Simulation summary

We ran RPBE//rev-vdW-DF2 on the surface reaction Al(CH$_3$CH(CH$_2$)CH$_3$)F(ads) → AlF(ads) + CH$_3$CH(CH$_2$)CH$_3$(ads) on IrAl(110) with Al/Ir termination and found that its E$_a$ from the adsorbed reactant is 1.02 eV.

We ran r2SCAN+rVV10//rev-vdW-DF2 on CH3CHOH adsorbed on Ru(0001) precovered with 1.9 (EtCp) per nm² (1.59 nm² cell) (remark: the same calculation in rev-vdW-DF2 missed its lab check on clean surfaces) and found that its formation energy E$_f$ with respect to gaseous CH$_4$, H$_2$O and H$_2$ is 1.47 eV.

When the reaction [O]* + Mo(CO)6 → [O]Mo(CO)5* + CO at a full inhibitor layer of butanoic acid (bound by nPrCOOH → C4H7O* + O* + ½ H2; 3.9 per nm²) on clean Mo(110) (1.54 nm² slab cell, gas phase at 10 Pa) is calculated with transition-state theory on rev-vdW-DF2//r2SCAN+rVV10 (remark: not checked against measurements; an unconfirmed saddle; the separated products may be too high; with estimated vibrations), the log10 of the net rate per site in s⁻¹ at 150 °C, ignoring competing reactions is -21.7, the log10 of the net rate per site in s⁻¹ at 250 °C, ignoring competing reactions is -18.2 and the log10 of the net rate per site in s⁻¹ at 350 °C, ignoring competing reactions is -15.8.

We ran HSE06 on r2SCAN geometries on a Ga atom (bonded to 4 O; 3.63 Å from the defect) at an O vacancy (charge +2; the missing O was bonded to 2 In and 1 Ga; nearest metals Ga at 1.7 Å, In at 2.5 Å, In at 2.7 Å, Zn at 3.1 Å and In at 3.4 Å) in InGaZnO$_4$ in a low-density amorphous state at 4.75 g/cm³ (remark: such values missed their lab check; a learned potential made the glass) and found that its ⁷¹Ga quadrupole coupling constant (C_Q) is -29.8 MHz.

We ran PW6B95-D3(BJ)//ωB97X-D3(BJ) on the gas-phase reaction SiCl3(CH2CH2CH3) + Si(CH3)(OSiH3)3 → SiCl2(CH3)(CH2CH2CH3) + SiCl(OSiH3)3 (second reactant: a molecular model of a methyl; surface modeled: a low-k organosilicate) (remark: not checked against measurements) and found that its ΔH‡ (298 K, singlet path, vs. separated reactants) is 250.8 kJ mol⁻¹.

When a free-standing (101) film of 2 cation layers cut from tetragonal (P42/nmc) HfO2 (indexed on a 3.6 × 3.6 × 5.2 Å cell, with 4 × (O replaced by 2 F) on each face per 45 Å² cell) is calculated with r2SCAN+rVV10 (remark: not checked against measurements; the film left that phase as it relaxed, and what it became depends on the search; the phase may yet survive in DFT; the k-mesh can miss a band edge), the ionisation energy (mean of both faces) is 10.14 eV, the mean of the top- and bottom-surface EAs is 4.07 eV and the computed band gap (counting any surface states) is 6.07 eV.

We ran ωB97M-V//ωB97X-D3(BJ) on gaseous MoOCl2(NMe3) (name: dichlorooxo(trimethylamine)molybdenum) (remark: not checked against measurements; a ground state's spin is unsure) and found that its adiabatic ionisation energy is 7.18 eV.

We ran PBE0-D3(BJ)//ωB97X-D3(BJ) on the gas-phase reaction Al(CH3)3 + SiF(OSiH3)3 → Al(CH3)2F + Si(CH3)(OSiH3)3 (second reactant: a molecular model of a fluoride; surface modeled: silica) (remark: not checked against measurements) and found that its ΔH of reaction at 298 K is -55.1 kJ mol⁻¹.

When adsorbed SiBrN(CH$_3$)$_2$ on the Mo–Si-terminated t-MoSi$_2$(110) surface (t = tetragonal) is calculated with rev-vdW-DF2 (remark: this method missed its lab check), the E$_f$ vs. CH$_4$(g), NH$_3$(g), SiH$_4$(g), HBr(g) and H$_2$(g) is -0.94 eV.

We ran HSE06 on the vacancy-hydrogen pair (Vac$_{\mathrm{Si}}$–H$_{\mathrm{i}}$) in zircon (ZrSiO$_4$) (energetically preferred configuration in each charge state) (remark: not checked against measurements) and found that its ΔE^f (q = -3, E$_F$ = E$_v$, hydrostatic, ΔV/V$_0$ = -1.5%) is 195 meV, its ΔE^f (q = -3, E$_F$ = E$_v$, hydrostatic, ΔV/V$_0$ = +1.5%) is -224 meV, its formation energy at -2% (001) biaxial strain relative to the unstrained crystal, charge state -3, Fermi level at the valence band maximum is 203 meV, its formation energy at +2% (001) biaxial strain relative to the unstrained crystal, charge state -3, Fermi level at the valence band maximum is -310 meV, its change in defect formation energy at -1% strain under uniaxial stress along [100] for charge state -3, most favorable orientation, Fermi level at the VBM is 40 meV and its change in defect formation energy at +1% strain under uniaxial stress along [100] for charge state -3, most favorable orientation, Fermi level at the VBM is -77 meV.

We ran HSE06 on r2SCAN geometries on a Ga atom (neighbours O at 1.85, 1.85, 1.86 and 1.92 Å; nearest metal Zn at 3.03 Å; 2.94 Å from the defect) at interstitial H (charge 0; as H on metal; nearest metals Zn at 1.7 Å, Zn at 2.8 Å, Ga at 2.9 Å, In at 3.2 Å and In at 3.3 Å) in a-In–Ga–Zn–O with cation ratio In:Ga:Zn = 2:1:2 (remark: a learned potential made the glass; the structure isn't a minimum in HSE06; this form is never the stable one in HSE06) and found that its s-projected atomic spin population (PAW sphere) is -0.001 electrons, its p-projected spin density integrated over the atomic PAW sphere is -0.002 electrons and its local d spin magnetization in the PAW sphere is 0.000 electrons.

When monoclinic V$_2$H (divanadium hydride) (C2/m) is calculated with r2SCAN+rVV10//rev-vdW-DF2 (remark: not checked against measurements), the harmonic formation enthalpy at 298 K relative to solid V and gaseous H$_2$ at 1 bar is -0.191 eV atom⁻¹.

We ran RPBE at r2SCAN's lattice on the carbon-carbon pair (CO–CO) in m-zirconia (q = -2, at one 4-coordinate O site and one 3-coordinate O site, point group C1) and found that its carbon–carbon bond distance in the defect centre is 1.522 Å.

We ran r2SCAN on the carbon-hydrogen pair (C$_{\mathrm{Si}}$–H$_{\mathrm{i}}$) in beta-silicon nitride (charge -1, Cs symmetry, local vibrational mode: the 2nd highest of 4 found about its light atoms, a bend or wag of H across its bond to C) (remark: the defect has a further local mode, which wasn't calculated) and found that its harmonic vibrational wavenumber is 1440 1/cm, its vibrational frequency in the harmonic approximation with the defect's C labelled as ¹³C rather than ¹²C is 1438 1/cm and its harmonic vibrational frequency with one ¹⁴N atom 1.48 Å from the defect's C replaced by ¹⁵N is 1439 1/cm.

When a phosphorus substitutional on oxygen (PO) in beta-gallium oxide (C2/m) (3-coordinated O site shared by two Ga tetrahedra, net charge -1, phosphorus shifted off the lattice site, phonon–carrier scattering omitted, N$_{defect}$ = 1×10^20 cm^-3) is calculated with PBEsol (partly with r2SCAN force constants) + T-matrix and Boltzmann transport (remark: the same calculation in r2SCAN missed its lab check on dopants that give free carriers), the average phonon-defect scattering rate at 1.5 THz due to the mass difference only is 0.020 ns⁻¹, the average phonon-defect scattering rate at 2 THz due to the mass difference only is 0.079 ns⁻¹, the average phonon-defect scattering rate at 3 THz due to the mass difference only is 0.53 ns⁻¹, the average phonon-defect scattering rate at 4 THz due to the mass difference only is 2.2 ns⁻¹ and the average phonon-defect scattering rate at 6 THz due to the mass difference only is 15 ns⁻¹.

We ran r2SCAN on an ordered alloy formed by replacing 1 out of every 16 Si atoms with B in Si (silicon) (Fd$\bar{3}$m) (neutral Si$_{15}$B supercell, space group F$\bar{4}$3m, uniaxial tension along [111], all other stress components relaxed) and found that its true axial stress σ$_t$ under 1% tensile strain is 1.67 GPa, its true axial stress σ$_t$ under 2.5% tensile strain is 4.14 GPa, its true axial stress σ$_t$ under 5% tensile strain is 8.35 GPa, its true axial stress σ$_t$ under 7.5% tensile strain is 12.4 GPa, its true axial stress σ$_t$ under 10% tensile strain is 16.0 GPa and its true axial stress σ$_t$ under 12.5% tensile strain is 18.9 GPa.